α-cristobalite SiO$_2$(101) slab bearing 4.9 single silanols (≡Si-OH) per square nanometer of surface, band of the C-O stretch of CO bonded to Ru (the lower in wavenumber of 2 such; one mode per cell) at the reacting site after the step Ru(chd)(CO)3 → Ru(chd)(CO)2* + CO (chd = 1,3-cyclohexadiene), lateral cell size 1.6 nm²
functional: rev-vdW-DF2
remark: such values missed their lab check in r2SCAN+rVV10; the product may have lower forms
harmonic vibrational frequency: 1874 cm⁻¹

monoclinic HfO$_2$ in P2$_1$/c, substitutional Ca impurity at the Hf site next to a substitutional S impurity at the O site, charge +4, at a 3-fold site of O, C1 symmetry, local vibrational mode: the 3rd highest of 3
functional: HSE06 at r2SCAN's lattice
remark: its lab check passed, but had no case like this; the structure may be metastable in r2SCAN; may lie within the host's longitudinal optical band
harmonic frequency: 911 cm⁻¹